First-principles data

crystal	space group	case	method	remark	result
gas-phase reaction Al(CH3)ClI → Al(CH3)I + Cl	-	-	a collision-limit estimate on r2SCAN-D4//PBE0-D3(BJ) with Lindemann falloff	not checked against measurements	log10 of the upper limit to the rate constant in s⁻¹ at 300 °C in 100 Pa of N2 -27.5
Cu	Fm-3m	Al-Ti pair (Al on Cu's site and Ti on Cu's site), 108-site supercell, 2.72 Å apart, on lattice sites 2.53 Å apart, sharing 4 host neighbours	r²SCAN	-	minimum Ti-Cu distance 2.52 Å; displacement of Ti from the ideal lattice site 0.09 Å
reduced-density amorphous InGaZnO4 (ρ = 4.75 g cm⁻³)	-	Zn atom (neighbours O at 1.88, 1.89, 1.96 and 2.26 Å; nearest metal Ga at 2.83 Å; 3.77 Å from the defect) at interstitial H (charge +1; as a hydroxyl; nearest metals Ga at 2.2 Å, Zn at 2.3 Å, Zn at 2.4 Å, In at 3.1 Å and Ga at 3.1 Å)	r²SCAN	not checked against measurements; a learned potential made the glass; includes a lasting rearrangement of the glass; without the cell's charged background, about 0.2 eV higher per unit of positive charge; with the core hole its sign may differ	Zn 1s binding energy shift in the initial-state approximation, relative to the Zn mean in the pristine film 0.34 eV; initial-state Zn 1s core-level binding energy shift relative to the same atom in the defect-free structure -0.40 eV
reaction Mo(NH2)* → Mo* + NH2* on Mo/N-terminated β-Mo2N(001)	-	-	optB88-vdW//rev-vdW-DF2	this method puts whole depositions too far uphill	reaction energy with each species adsorbed separately 0.42 eV